First-principles data

Formula & Space group & System & Theory & Remark & Result \\
\hline
CGa$_{6}$Zr$_{2}$ & Fm$\bar{3}$m & - & PET-OMat-S (machine-learned potential) & - & lowest Γ-point phonon frequency excluding acoustic modes (imaginary reported as negative) -211.9 cm⁻¹ \\
BGa$_{2}$P$_{2}$Sb & P3m1 & - & PBE & - & lowest Γ-point phonon frequency excluding acoustic modes (imaginary reported as negative) 49.89 cm⁻¹ \\
cubic perovskite RbZnF3 & Pm-3m & -1% biaxial strain in the (110) plane & PBE+D3 & - & strain energy per atom 1.152 meV/atom; direction-averaged in-plane stress σ$_{ip}$ (positive for tension) -1.265 GPa \\
Mo₃ReS₈ & P-6m2, no. 187 & at 0.5 GPa & GFN1-xTB (tight binding) & doubtful: it relaxed to a cell whose proportions differ from the given one's by over 8% & average DOS within approximately ±0.4 eV of the Fermi level 0.204 states/eV per atom \\